When YPd5Ge [P4/mmm] is calculated with r²SCAN, the density is 9.806 g/cm³, the mean distance to the nearest neighbour is 2.607 Å, the lattice constant a is 4.052 Å, the lattice constant c is 7.155 Å and the mean distance from the Ge site to its 8 nearest neighbours is 2.503 Å. We ran r2SCAN+rVV10 on Ti5S2Se6Te2 [P3m1] (+2% biaxial strain in the (0001) plane) (remark: without LO-TO splitting) and found that its highest zone-center phonon is 346 cm⁻¹. We ran r²SCAN on Cd2Zn3S2Se3 [R3m] (+2% biaxial strain in the (11-20) plane) and found that its energy relative to the unstrained cell is 6.480 meV/atom and its mean in-plane stress, positive in tension is 2.166 GPa. When Sr4As [Pm-3m, no. 221] is calculated with LDA, the volume is 43.5 Å³ per atom. We ran LDA (VWN) on Pd2In2Sn [P-3m1, no. 164] and found that its density of states within about 0.2 eV of the Fermi level is 0.287 states/eV per atom. When In2LuAlSe6 [R3, no. 146] is calculated with GGA-PBEsol, the volume is 24.3 Å³ per atom. We ran PBEsol+D3(BJ) on zinc-blende CdS [F-43m] (+6.75% shear strain between [001] and [110]) and found that its energy relative to the unstrained cell is 8.637 meV/atom and its shear stress is 1.707 GPa. We ran r²SCAN on CoNiW2As4 [P-3m1, no. 164] and found that its computed band gap is 0.00 eV. We ran HSE on SrMgO2 [P3121, no. 152] and found that its elastic constant C33 is 147.6 GPa, its elastic constant C44 is 40.83 GPa, its Poisson's ratio (Hill average) is 0.303, its longitudinal speed of sound in a polycrystal is 6.218 km/s, its transverse speed of sound in a polycrystal is 3.305 km/s and its elastic Debye temperature is 443.2 K. When hcp Ar [P63/mmc, no. 194] (at 4 GPa) is calculated with rVV10, the volume is 25.4 Å³ per atom. We ran r²SCAN on Ta3V2N5 [P-6m2] and found that its density of states within about 0.2 eV of the Fermi level is 0.081 states/eV per atom. We ran MACE-MPA-0 (machine-learned potential) on Mg5OTe4 [I-4m2, no. 119] and found that its bulk modulus is 39 GPa. We ran GGA-PBEsol on SrLaF5 [C2/c, no. 15] (remark: doubtful) and found that its hole mass (harmonic mean over directions) is 2.381 m_e. When Sb4Se3 [Pnma, no. 62] (at 1.5 GPa) is calculated with HSE06+D3(BJ), the computed band gap is 1.40 eV. When YNi2P2 [P-3m1, no. 164] (on the lattice of ScNi2P2) is calculated with LDA, the density of states within about 0.2 eV of the Fermi level is 0.679 states/eV per atom. When NbMo2In9 [Fmmm, no. 69] is calculated with r²SCAN, the density of states within about 0.4 eV of the Fermi level is 0.264 states/eV per atom, the spin polarisation near the Fermi level is 30.59 %, the highest zone-centre vibration of the computed cell is 189.8 cm⁻¹, the largest spin moment on one atom is 1.048 μB and the energy of mixing from MoIn3 and NbIn3 in the I4/mmm structure is 4.879 meV/atom.